Compound & System & Functional & Remark & Result \\
\hline
amorphous HfO2 with 6.7 OH/nm² & reaction O-H* + HfCp(NMe2)3 → O-Hf(C5H5)(NMe2)2* + HNMe2 (HfCp(NMe2)3 = (cyclopentadienyl)tris(dimethylamido)hafnium) at a full inhibitor layer of acetic acid (bound by AcOH + OH* → C2H3O2* + H2O; 6.7 per nm²), less one molecule per cell,, 1.19 nm² cell, gas at 10 Pa & transition-state theory on HSE06-D3(BJ)//r2SCAN+rVV10 & not checked against measurements; a surface atom is drawn up, over an unknown barrier; from a constrained structure, not a true saddle; one patch of a glass that a learned potential made; other bonds change too; the inhibitors move aside, over an unknown barrier; the top may be a constrained point on the way into the layer; with estimated vibrations & log10 of the backward rate constant (s⁻¹) at 250 °C -5.8 \\
pristine TiN(100) & reaction [C6H6N]* + Mo(PhEt)2 → [C6H6N]Mo(PhEt)* + PhEt (Mo(PhEt)2 = bis(ethylbenzene)molybdenum) at a full inhibitor layer of aniline (bound by aniline → C6H6N* + ½ H2; 4.5 per nm²), less one molecule per cell,, 1.78 nm² cell, gas at 10 Pa & transition-state theory on optB88-vdW//r2SCAN+rVV10 & not checked against measurements; a higher saddle may lie on the way; a structure isn't fully relaxed; no saddle was found; the products lie above the transition state; with estimated vibrations & log10 of the probability of reaction per gas-surface collision at 250 °C -10.5 \\